formula & symmetry & case & method & remark & result \\
\hline
bare Ru(0001) & - & band of the C-H stretch of CH3 bonded to Ru and Si (the higher in wavenumber of 2 such; 2 modes per cell) at the reacting site before the step SiMe3* → SiMe2* + Me* (earlier: SiMe3(NMe2) dissociates at its bond to NMe2), 1.0 nm² cell & rev-vdW-DF2 & such values missed their lab check in r2SCAN+rVV10 & intensity-weighted ⟨ν̃_harm⟩ 2936 1/cm \\
Ti(0001) (clean surface) & - & C atom (in C5H7O; bonded to 3 H and C; one of 2 alike) of reacted acetylacetone (enol) (split into C5H7O (on Ti), O (on Ti) and H (on Ti)), adsorbed at a surface density of 0.84 × 10¹⁴ per cm² & r²SCAN ΔSCF on r²SCAN+rVV10 geometries & not checked against measurements; other products may be lower & core-level C 1s binding-energy shift (relative to C bonded to 3 H and C in gaseous Hacac, a mean over 2 such atoms, after adding the adsorbate-free surface's work function) -1.67 eV; initial-state part of the C 1s shift (relative to C bonded to 3 H and C in gaseous Hacac, a mean over 2 such atoms, after adding the adsorbate-free surface's work function) 0.99 eV; final-state (screening) part of the C 1s shift (relative to C bonded to 3 H and C in gaseous Hacac, a mean over 2 such atoms, after adding the adsorbate-free surface's work function) -2.66 eV \\
hexagonal Re & P6₃/mmc & substitutional In (InRe) & PBEsol on r²SCAN geometries & not checked against measurements & E_sol(In) vs. bulk In 1.66 eV \\
beta-Si₃N₄ & P6₃/m & Ir interstitial (Irᵢ), charge +2, spin 1/2, about Ci symmetry, nucleus: Si with 4 N at 1.72 to 1.81 Å, 3.45 Å from the atom with the most spin, mean of 2 alike & r²SCAN on HSE06 geometries & the isotropic part lacks core polarization & isotropic ²⁹Si hyperfine parameter A_iso 1.74 MHz; anisotropic ²⁹Si hyperfine constant b (A∥ = a + 2b) -0.31 MHz \\
amorphous CaMgSi2O6 & - & reaction Ca-O + H2 → Ca-H + H-O of one molecule with one Ca-O bond, at one 2.47 Å bond picked as typical, with the attacked Ca bonded to 5 O, and the leaving O to 1 Si, 2 Mg and 1 Ca at angles of 92°, 97° and 117° to the bond & r²SCAN+rVV10 & this method missed its lab check on reaction energies; a learned potential made the glass; other bonds change too; the search is unsure in glasses with a metal; includes a lasting rearrangement of the glass & reaction energy ΔE referenced to the isolated molecule and the bare glass, negative if favorable 2.28 eV \\
the gas-phase dissociation YCl2(NMe2) → YCl(NMe2) + Cl & - & - & CCSD(T)//ωB97X-D3(BJ) & not checked against measurements & bond dissociation energy at 0 K 5.39 eV \\
alpha-Al2O3 & R-3c & Os on Al's site, charge -2, spin 1/2, about C1 symmetry, nucleus: Al with 6 O at 1.79 to 2.15 Å, 2.59 Å from the atom with the most spin & r²SCAN on HSE06 geometries & this charge is never the stable one; the isotropic part lacks core polarization & a_iso(²⁷Al) 34.7 MHz; axial part b of the aluminum-27 hyperfine interaction (A∥ = A_iso + 2b) 2.92 MHz \\
rutile GeO2 & P42/mnm & vacancy of Ge, net spin 2 μB at charge 0 and 1 μB at charge -1 & r²SCAN + one-dimensional multiphonon theory with HSE06 coupling & the same atoms are lower as another defect; the spin is unsure; from an extrapolated curve; other routes probably dominate; such values missed their lab check badly, and real capture can be far faster & direct NMP hole capture cross section, 300 K, charge state -1 4.7e-19 cm² \\
P vacancy near the Al₂O₃/In-terminated InP(001) interface & - & 1.9 Å into the InP from interface 2, the lower cation-terminated (001) face of InP against Al2O3, at a site bonded to 4 In & HISS & one site in one model; a metastable level in HSE06; the defect moves or rebonds away from this site; includes a wider rearrangement of the stack; the same calculation in HSE06 missed its lab check & defect transition level (+3/+2) above EV of InP 1.31 eV; defect transition level (+2/+1) above EV of InP 1.29 eV \\
a Ge vacancy near the interface of GeO2 on Ge(001) & - & 0.1 Å into the amorphous GeO2 from interface 2, at a site bonded to 1 Ge + 3 O & HSE & one site in one model; one charge is only metastable; includes a wider rearrangement of the stack; the carrier is trapped on other atoms nearby; not converged with the cell's size; this method missed its lab check; includes rebonding & charge transition level above the Ge VBM for +1 → 0, at the fixed geometry of the initial charge state 0.43 eV; relaxation energy after the vertical transition from charge +1 to 0 1.29 eV; configuration-coordinate difference ΔQ between the +1 and 0 charge states 21.0 amu^½ Å \\
crystalline InGaZnO₄ (R3m) at a substitutional P doping level of 1.4×10²¹/cm³ (In-site fraction 11.1%) & - & crystal with separate Ga and Zn layers, neutral dopants in a periodic supercell, undoped r2SCAN lattice parameters, Cs site symmetry, without SOC & HSE06 on r²SCAN geometries & not checked against measurements; another form is close in energy, and other methods may prefer it; the conduction band edge is ill-defined & E(lowest split CBM level, doped) − E_CBM(undoped) -1.627 eV; Bloch spectral weight of the lowest-lying level of the split CB edge 23 %; shift with doping of the next-to-lowest level of the split conduction band minimum (CBM) 0.353 eV; spectral weight of the second-lowest CBM-derived level 73 % \\
orthorhombic ZrSi₂ & Cmcm & Re replacing Zr (ReZr), rich limits from the elemental reference phases or the onset of spontaneous vacancy formation, neglecting secondary compound phases & PBEsol on r²SCAN geometries & not checked against measurements & solution energy of Re under Zr-rich conditions, relative to bulk Re 3.34 eV; solution energy of Re under Si-rich conditions, relative to bulk Re 1.06 eV \\